crystal	symmetry	case	functional	remark	result
GeSi5	#187	point defect Ga_{Si} (site 2 of 5), site fraction 1/40	r2SCAN+rVV10	doubtful: the moment doesn't fit the electron count, so bands are partly filled on this k-mesh	net spin magnetic moment per cell 0.523 Bohr magnetons; max. atomic spin moment m_s 0.052 Bohr magnetons
YGe2TaO8	I-4	neutral Li interstitial, 24-atom cell	PBEsol+SOC	-	net spin magnetic moment per cell 0.967 Bohr magnetons; max. atomic spin moment m_s 0.326 Bohr magnetons; magnitude of the largest atomic orbital magnetic moment 0.088 Bohr magnetons
15R-ZnS	R3m	C substituting for S (site 4 of 5), 20% C	r2SCAN+D3(BJ)	doubtful: the moment doesn't fit the electron count, so bands are partly filled on this k-mesh	net spin magnetic moment per cell 1.719 Bohr magnetons; max. atomic spin moment m_s 0.863 Bohr magnetons
TiMnO4	P2/c	neutral Mn vacancy, 24-atom cell	r2SCAN	not the ground state	net spin magnetic moment per cell 5 Bohr magnetons; max. atomic spin moment m_s 2.491 Bohr magnetons
strontium hafnate (SrHfO3)	#148	neutral point defect Va_{Sr}, 30-atom supercell	PBEsol	-	net spin magnetic moment per cell 1.998 Bohr magnetons; max. atomic spin moment m_s 0.228 Bohr magnetons
GaCuMg2S4	#121	point defect Pt_{Cu}, site fraction 1/5	PBEsol	-	net spin magnetic moment per cell 1 Bohr magnetons; max. atomic spin moment m_s 0.409 Bohr magnetons
Zn2CdMgTe4	#6	neutral point defect Va_{Zn} (site 1 of 2), 32-atom supercell	r2SCAN	doubtful: the moment doesn't fit the electron count, so bands are partly filled on this k-mesh	net spin magnetic moment per cell 1 Bohr magnetons; max. atomic spin moment m_s 0.134 Bohr magnetons
VLi3OF5	#1	point defect Fe_{V}, site fraction 1/4	LDA+U	-	net spin magnetic moment per cell 7 Bohr magnetons; max. atomic spin moment m_s 3.273 Bohr magnetons
barium trisulfide (BaS3)	#18	point defect La_{Ba} (10-fold site), site fraction 1/8	optPBE-vdW	doubtful	net spin magnetic moment per cell 0.969 Bohr magnetons
TaLaBa2O6	#148	point defect P_{O}, site fraction 1/18	PBEsol	doubtful: the cell isn't fully relaxed	net spin magnetic moment per cell 0.496 Bohr magnetons; max. atomic spin moment m_s 0.235 Bohr magnetons
In2GeSiO7	#8	neutral point defect Va_{Si}, 44-atom supercell	r2SCAN	-	net spin magnetic moment per cell 2 Bohr magnetons; max. atomic spin moment m_s 0.755 Bohr magnetons
chalcopyrite ZnSiP2	I-42d	Pt substituting for Zn, 25% Pt	WC	doubtful	net spin magnetic moment per cell 0.270 Bohr magnetons; max. atomic spin moment m_s 0.071 Bohr magnetons
CrAsTe	#198	neutral point defect Te_{As}, 24-atom supercell	MGGAC	-	net spin magnetic moment per cell 24.99 Bohr magnetons; max. atomic spin moment m_s 3.315 Bohr magnetons
Ba2LaRuO6	R-3	Ta substituting for Ba, 1 in 6	HSE06	-	net spin magnetic moment per cell 6 Bohr magnetons; max. atomic spin moment m_s 1.159 Bohr magnetons
La2Zr2GeO9	C2/m	N substituting for O (site 3 of 7), 1 in 18	r2SCAN	-	net spin magnetic moment per cell 1 Bohr magnetons; max. atomic spin moment m_s 0.624 Bohr magnetons
InPd2Ti2Sb	#43	neutral point defect Ti_{Pd}, 24-atom supercell	r2SCAN	doubtful: the moment doesn't fit the electron count, so bands are partly filled on this k-mesh	net spin magnetic moment per cell 4.333 Bohr magnetons; max. atomic spin moment m_s 1.298 Bohr magnetons
In7GaP7As	Pm	neutral In vacancy (site 5 of 7), 32-atom cell	LDA	doubtful	net spin magnetic moment per cell 0.996 Bohr magnetons
NbTaCu6Se8	#119	point defect Sb_{Se} (next to 3 Cu and 1 Ta), site fraction 1/16	BEEF-vdW	doubtful	net spin magnetic moment per cell 0.200 Bohr magnetons; max. atomic spin moment m_s 0.022 Bohr magnetons
GaCo2AgF8	#65	point defect Pb_{Ag}, site fraction 1/4	vdW-DF2	not the ground state	net spin magnetic moment per cell 23 Bohr magnetons; max. atomic spin moment m_s 2.612 Bohr magnetons
Al2InB3N6	#8	neutral point defect Va_{Al} (4-fold site), 36-atom supercell	r2SCAN	doubtful: the moment doesn't fit the electron count, so bands are partly filled on this k-mesh	net spin magnetic moment per cell 2.333 Bohr magnetons; max. atomic spin moment m_s 0.479 Bohr magnetons
rhombohedral aluminium carbide	-	point defect Mn_{Al} (site 2 of 2), site fraction 1/16	GAM	-	net spin magnetic moment per cell 4 Bohr magnetons; max. atomic spin moment m_s 3.864 Bohr magnetons
Ga2PAs	#6	point defect Sn_{P} (site 1 of 4), site fraction 1/8	HSE06	doubtful	net spin magnetic moment per cell 0.000 Bohr magnetons; max. atomic spin moment m_s 0.000 Bohr magnetons
lithium sodium carbonate (NaLiCO3)	#189	point defect Cl_{O} (5-fold site), site fraction 1/18	PBEsol	-	net spin magnetic moment per cell 1 Bohr magnetons; max. atomic spin moment m_s 0.182 Bohr magnetons
LiF2H	P63/mmc	neutral H vacancy, 32-atom cell	mTASK	-	net spin magnetic moment per cell 1 Bohr magnetons; max. atomic spin moment m_s 0.470 Bohr magnetons
InCuBrI3	#1	point defect Te_{I} (site 3 of 3), site fraction 1/15	TASK	-	net spin magnetic moment per cell 1 Bohr magnetons; max. atomic spin moment m_s 0.323 Bohr magnetons
Cu2ZnSnS4	I-42m	Mo substituting for Zn, 1 in 5	r2SCAN+rVV10	doubtful: the moment doesn't fit the electron count, so bands are partly filled on this k-mesh	net spin magnetic moment per cell 1.111 Bohr magnetons; max. atomic spin moment m_s 0.735 Bohr magnetons
Bi2S3O12	#15	point defect H_{O} (site 1 of 6), site fraction 1/24	r2SCAN	-	net spin magnetic moment per cell 1 Bohr magnetons; max. atomic spin moment m_s 0.263 Bohr magnetons
kurgantaite (CaSrH2B5O10Cl)	-	point defect Si_{B} (site 5 of 5), site fraction 1/10	r2SCAN	-	net spin magnetic moment per cell 0.999 Bohr magnetons; max. atomic spin moment m_s 0.242 Bohr magnetons
HfSn2SiO6	#146	neutral point defect Sn_{i}, 40-atom supercell	DD-r2SCANH	doubtful	net spin magnetic moment per cell 2 Bohr magnetons
LiSO3F	C2/m	Ni substituting for Li, 1 in 8	rVV10	-	net spin magnetic moment per cell 1 Bohr magnetons; max. atomic spin moment m_s 0.914 Bohr magnetons
IrNiKCl6	#149	neutral point defect K_{i}, 27-atom supercell	PBEsol	-	net spin magnetic moment per cell 5 Bohr magnetons; max. atomic spin moment m_s 1.296 Bohr magnetons
Al6NiRu5	#123	point defect Fe_{Ru} (site 3 of 3), site fraction 1/20	r2SCAN	doubtful	net spin magnetic moment per cell 2.853 Bohr magnetons